Calculations on a Ga atom (bonded to 4 O; 3.34 Å from the defect) at interstitial H (charge +1; as a hydroxyl; nearest metals Ga at 2.4 Å, Ga at 2.4 Å, Ga at 2.8 Å, Ga at 3.0 Å and Ga at 3.3 Å) in amorphous Ga2O3 with DFT-r2SCAN (remark: such values missed their lab check; a learned potential made the glass) yield a gallium-71 quadrupolar coupling C_Q of 10.4 MHz and a quadrupole asymmetry parameter η of 0.36. With HSE06 on r2SCAN geometries, we obtain for a Ga atom (bonded to 4 O and 1 H; to 4 O without the defect; 1.76 Å from the defect) at interstitial H (charge -1; as H on metal; nearest metals Zn at 1.6 Å, Ga at 1.8 Å, Zn at 2.9 Å, Ga at 3.0 Å and Ga at 3.3 Å) in amorphous oxide with a metal composition of In:Ga:Zn = 1:1:2 (remark: such values missed their lab check; a learned potential made the glass; usually not the lowest form at this charge; includes a lasting rearrangement of the glass) a gallium-71 quadrupolar coupling C_Q of -11.3 MHz. With DFT-r2SCAN, we obtain for a Ga atom (bonded to 5 O; 2.73 Å from the defect) at interstitial H (charge -1; as H on metal; nearest metals Ga at 1.6 Å, Ga at 2.7 Å, Ga at 3.2 Å, Ga at 3.2 Å and Zn at 3.4 Å) in a-GaZnO (Ga:Zn = 5:1) (remark: such values missed their lab check; a learned potential made the glass; usually not the lowest form at this charge; includes a lasting rearrangement of the glass) a gallium-71 quadrupolar coupling C_Q of -24.1 MHz and a quadrupole asymmetry parameter η of 0.77. With DFT-r2SCAN, we obtain for a Ga atom (with a share of the trapped electrons; neighbours O at 1.89, 1.92 and 2.04 Å; nearest metal Ga at 2.41 Å; 1.59 Å from the defect) at an O vacancy (charge 0; the missing O was bonded to 3 Ga; nearest metals Ga at 1.6 Å, Ga at 2.0 Å, Ga at 2.1 Å, In at 3.3 Å and Ga at 3.4 Å) in a-InGaO (In:Ga = 1:2) (remark: such values missed their lab check; a learned potential made the glass; includes a lasting rearrangement of the glass) a gallium-71 quadrupolar coupling C_Q of -28.5 MHz and a quadrupole asymmetry parameter η of 0.61. With DFT-r2SCAN, we obtain for a Ga atom (bonded to 4 O; 3.74 Å from the defect) at interstitial H (charge -1; as H on metal; nearest metals Zn at 1.7 Å, Zn at 1.7 Å, Zn at 2.6 Å, Ga at 2.7 Å and Zn at 2.7 Å) in a-GaZnO (Ga:Zn = 1:2) (remark: such values missed their lab check; a learned potential made the glass; usually not the lowest form at this charge) a gallium-71 quadrupolar coupling C_Q of -7.3 MHz and a quadrupole asymmetry parameter η of 0.66. Calculations on a Ga atom (bonded to 5 O; 3.38 Å from the defect) at an O vacancy with one H 2.9 Å away (charge -1; as H on metal; the missing O was bonded to 2 In, 1 Ga and 1 Zn; the metals nearest to the vacant site are Ga at 1.4 Å, In at 2.0 Å, In at 2.2 Å, Zn at 2.4 Å and Ga at 3.2 Å) in amorphous oxide with a metal composition of In:Ga:Zn = 3:1:1 with LAK on r2SCAN geometries (remark: such values missed their lab check; a learned potential made the glass; the structure isn't a minimum in HSE06; it may ionize in a larger cell; metals trap two of the electrons, and in HSE06 such forms are almost never as stable as charge +1) yield a gallium-71 quadrupolar coupling C_Q of -10.2 MHz. Calculations on a Ga atom (bonded to 4 O at 1.83 to 1.88 Å) (the 3rd highest in coupling of 3 such) in a-InGaO (In:Ga = 1:1) (pristine, quenched model 8) with DFT-r2SCAN (remark: such values missed their lab check; a learned potential made the glass) yield a gallium-71 quadrupolar coupling C_Q of -17.8 MHz and a quadrupole asymmetry parameter η of 0.75. With DFT-r2SCAN, we obtain for a Ga atom (bonded to 4 O at 1.85 to 1.88 Å) (the lower in coupling of 2 such) in a-InGaO (In:Ga = 1:5) (pristine, quenched model 5) (remark: such values missed their lab check; a learned potential made the glass) a gallium-71 quadrupolar coupling C_Q of 6.6 MHz and a quadrupole asymmetry parameter η of 0.81.